DFT results

amorphous In-Ga-Zn oxide (In:Ga:Zn = 5:1:6), O atom (bonded to 3 In and 1 Ga; 2.72 Å from the defect) at an O vacancy (charge 0; the missing O was bonded to 2 In, 1 Ga and 1 Zn; nearest metals Ga at 1.6 Å, In at 1.8 Å, Zn at 2.3 Å, In at 2.7 Å and In at 3.5 Å) | DFT-r2SCAN (remark: not checked against measurements; a learned potential made the glass; with the core hole its sign may differ) | initial-state ΔBE(O 1s) vs. the O mean in the defect-free film: 0.27 eV | O 1s BE shift (initial state only, same atom, defective minus pristine): -0.03 eV
Co (Fm-3m, #225), free-standing 0.49 nm thick (110) film, 4 atomic layers | r²SCAN on rescaled PBEsol geometries | N(E_F): 1.15 states/(eV atom)
short-circuited thin-film capacitor of (001)-oriented P4mm PbTiO3 contacted by the SrO planes of two SrRuO3(001) electrodes, 17 cation planes thick, ending in TiO2, at -3% biaxial strain, cubic perovskite SrRuO3 strained to fit the film, abrupt single-domain model | PBEsol on r²SCAN+rVV10 geometries (remark: the same calculation in r2SCAN+rVV10 missed its lab check; sensitive to spin; carriers spilled into the film in r2SCAN+rVV10, so barriers and fields reflect a pinned band edge, not the interface; includes any change in the interface's bonding) | change in electron barrier height on polarisation reversal (pointing away from the electrode minus towards it): 2.37 eV
HfCuSiAs (P4/nmm, #129), r2SCAN structure | DFT-HSE06 | average Fermi velocity: 8.76 ×10⁵ m/s
ζ-Nb2O5, Ti at the Nb position | DFT-HSE06 | nearest-neighbor Ti-O distance (charge state +3): 1.79 Å | displacement of Ti from the lattice site in charge state +3: 0.49 Å | nearest-neighbor Ti-O distance (charge state +2): 1.84 Å | displacement of Ti from the lattice site in charge state +2: 0.55 Å | nearest-neighbor Ti-O distance (charge state -1): 1.74 Å | displacement of Ti from the lattice site in charge state -1: 0.04 Å
exit-channel complex of the gas-phase MoOF4 + SiCl3 → MoOF3 + SiCl3F abstraction, doublet | ωB97X-D3(BJ) | r_Mo–F (bond cleaved in the reaction): 2.32 Å | Mo-F Mayer bond order (bond broken by the reaction): 0.15 | Si-F bond distance (bond that forms during the reaction): 1.63 Å | bond order (Mayer) of the Si–F bond formed on going from reactants to products: 0.93
4H-SiC(0001), with one H on each top Si atom, after adsorbing 2.0 H per nm², 0.98 nm² cell | r²SCAN+rVV10 (remark: a rebuilt layer, which a real surface needn't reach; on the hexagonally stacked one of this polytype's two terraces; this method missed its lab check on level shifts) | shift of the vacuum level from the unmodified surface, relative to the potential deep in the slab: -0.07 eV
clean silicon (001) 2×1 surface with SB steps of the rebonded type, reaction SiH2Cl2(g) → SiHCl2* + H* (dissociative adsorption) at the two atoms of the upper terrace's last dimer (bare Si and bare Si), 4.73 nm² cell | transition-state theory on HSE06-D3(BJ)//r²SCAN+rVV10 (remark: r2SCAN+rVV10 missed its lab check on barriers; the steps were kept buckled, though a level form with spins is lower in some methods) | log10 of the rate in s⁻¹ per unoccupied site for gas-phase reactant at 1 Torr crossing the barrier at 400 °C: 3.2 | log10 of the rate in s⁻¹ per unoccupied site for gas-phase reactant at 1 Torr crossing the barrier at 600 °C: 2.8 | log10 of the rate in s⁻¹ per unoccupied site for gas-phase reactant at 1 Torr crossing the barrier at 800 °C: 2.6 | log10 of the rate in s⁻¹ per unoccupied site for gas-phase reactant at 1 Torr crossing the barrier at 1000 °C: 2.5 | log₁₀ of the first-order rate constant for reaction from the adsorbed state, in s⁻¹, at 400 °C: 8.9 | log₁₀ of the first-order rate constant for reaction from the adsorbed state, in s⁻¹, at 600 °C: 9.6
quartz (SiO2) (P3_221, #154), O self-interstitial paired with an O self-interstitial, charge -2, C1 symmetry, atom: one of the defect's two O, with 1 O and 1 Si as neighbours | DFT-r2SCAN (remark: further local modes may be missing) | largest wavenumber from the one-atom partial Hessian (rest of the lattice frozen): 719 cm⁻¹ | ν̃_E (intermediate-stiffness axis, all other atoms fixed): 585 cm⁻¹ | Einstein-oscillator wavenumber ν̃_E for one atom vibrating along its axis of smallest force constant in an otherwise rigid lattice: 355 cm⁻¹
SiCl(CH3)3(ads) → SiCl(CH3)2(ads) + CH3(ads) on Mo(110) | harmonic transition-state theory on RPBE//rev-vdW-DF2 (remark: the path may rise further; only an estimate, as no saddle converged; a reactant or product has no intact minimum; further bonds break past the saddle) | log10 of the reactive sticking coefficient at 300 °C: -13.1
Nb (Im-3m, #229), Cu_i migration | optB86b-vdW on r²SCAN geometries (remark: the same calculation in r2SCAN missed its lab check) | maximum saddle-point energy along the path, referenced to the guest atom on a substitutional site: 2.64 eV
an isolated pair of neutral Mg and V atoms, lowest electronic state found, relative to the separate atoms | scalar-relativistic CCSD(T) (remark: not checked against measurements; less sure, as one determinant describes the pair poorly) | interatomic potential energy U(r) at r = 0.8 Å: 148.6 eV | interatomic potential energy U(r) at r = 1.3 Å: 19.12 eV | interatomic potential energy U(r) at r = 1.4 Å: 13.44 eV
a-InGaZnO4, O atom (bonded to 2 In and 1 Ga; 3.96 Å from the defect) at an O vacancy holding one H (charge +1; as H on metal; the missing O was bonded to 1 In, 1 Ga and 2 Zn; nearest metals Zn at 2.1 Å, Ga at 2.1 Å, In at 2.1 Å, Zn at 2.3 Å and Zn at 3.3 Å) | DFT-r2SCAN (remark: not checked against measurements; a learned potential made the glass; without the cell's charged background, about 0.2 eV higher per unit of positive charge; with the core hole its sign may differ) | initial-state ΔBE(O 1s) vs. the O mean in the defect-free film: -0.26 eV | O 1s BE shift (initial state only, same atom, defective minus pristine): 0.01 eV
gaseous RhCp(CO)2, 10 Pa in 100 Pa of N2 | unimolecular rate theory on ωB97M-V//PBE0-D3(BJ) (remark: this method missed its lab check on main-group rates; a ground state's spin is unsure) | upper bound on the total one-step unimolecular decomposition rate constant, as log10(k/s⁻¹), at 100 °C: -11.3 | upper bound on the total one-step unimolecular decomposition rate constant, as log10(k/s⁻¹), at 200 °C: -5.1 | upper bound on the total one-step unimolecular decomposition rate constant, as log10(k/s⁻¹), at 300 °C: -1.1 | upper bound on the total one-step unimolecular decomposition rate constant, as log10(k/s⁻¹), at 400 °C: 1.8 | temperature at which the maximum estimate of the total one-step unimolecular dissociation rate reaches 0.01 s⁻¹: 275 °C
free pair of neutral strontium and gold atoms, lowest electronic state found, relative to the separate atoms | scalar-relativistic Hartree-Fock (remark: not checked against measurements) | interatomic potential energy U(r) at r = 2.4 Å: -0.132 eV
(2×2)-O_fcc/Ir(111) at θ_O = 0.25, C atom (in C2F3O2; bonded to 3 F and C) of reacted CF3COOH (split into C2F3O2 (on Ir) and H (on O)), coverage 0.98 per nm² | RPBE ΔSCF on r²SCAN+rVV10 geometries (remark: its lab check passed, but had no case like this; other products may be lower) | carbon 1s electron binding energy below the Fermi level after calibration against a single experimental peak: 291.58 eV
a-SiO2 with OH:Si = 1:6 (Si36O75H6 cell), reaction Si-O + H2O → Si-OH + H-O of one molecule with one Si-O bond, at one 1.62 Å bond picked as typical, with the attacked Si bonded to 4 O, and the leaving O to 2 Si at an angle of 131° to the bond | r²SCAN+rVV10 (remark: not checked against measurements; the glass is a bond-switching model) | energy of the unreacted molecule adjacent to the bond vs. the isolated molecule and guest-free glass: -0.29 eV
polar orthorhombic (Pca21) ZrO2 with La on 6.25% of the cation sites, Ti on 3.12% of the cation sites and compensating vacancies on 1.56% of the O sites, stress-free, one quasi-random Zr29La2TiO63 cell | r²SCAN+rVV10 | volume per cation site: 34.41 Å^3 | mean displacement of the anions along the polar axis from the cubic fluorite positions: 0.270 Å
trifluoroacetylacetone (enol) adsorbed on a free monolayer of MoS2, coverage 0.72 per nm², intact | ωB97M-V//r²SCAN+rVV10 (remark: not checked against measurements) | ΔE_ads (negative means binding): -0.66 eV
rutile TiO2 with 2 Ga for Ti and 2 Ta for Ti in 8 formula units, lowest arrangement found, stress-free, space group Imm2, the ideal rutile cell's axes a ≤ b | DFT (LDA) (remark: the same calculation in PBEsol on the r2SCAN+rVV10 structure missed its lab check) | a-axis high-frequency permittivity ε_∞: 6.00 | optical dielectric constant along the b axis: 6.00 | cc component of the high-frequency dielectric tensor ε_∞: 6.79
O/TiN(111) (1 ML in bulk-continuation N sites, 1/3 of the O present as OH), surface Ti atom (bonded to 3 O, and to N of the adsorbate; 0.6 Å above the adsorbate-free surface's top heavy atom) beside adsorbed atomic N, coverage 1.08 per nm² | r²SCAN ΔSCF on r²SCAN+rVV10 geometries (remark: its lab check passed, but had no case like this; an idealized termination; its calibration, in a metal, may not carry over; a bond of the surface opens) | titanium 2p3/2 electron binding energy below the Fermi level after calibration against a single experimental peak: 455.85 eV
B-Ta2O5, Rh at the Ta position | r²SCAN with HSE06 band edges (remark: less sure for a partly filled d or f shell; a charge may not be stable; the host's gap is unsure) | trap level E_t − E_v (+/2+): 0.70 eV | trap depth E_c − E_t (+/2+): 4.04 eV
Y2CoGa8 (P4/mmm, #123), r2SCAN structure | r²SCAN + Boltzmann transport with a constant mean free path (remark: this method missed its lab check; so anisotropic that a polycrystal's value can lie far from the mean) | single-band carrier concentration at 295 K from the absolute value of the mean R_H: 2.25 ×10²² cm⁻³ | Hall mobility per nanometre of carrier mean free path (T = 295 K): 1.93 cm² V⁻¹ s⁻¹
gas-phase reaction SbH2(OMe) → SbH + MeOH | transition-state theory on ωB97M(2)//PBE0-D3(BJ) (remark: not checked against measurements; the products need a change of spin) | base-10 logarithm of the high-pressure limiting rate constant (in s⁻¹) at 200 °C: -8.4 | base-10 logarithm of the high-pressure limiting rate constant (in s⁻¹) at 300 °C: -4.6 | base-10 logarithm of the high-pressure limiting rate constant (in s⁻¹) at 400 °C: -1.9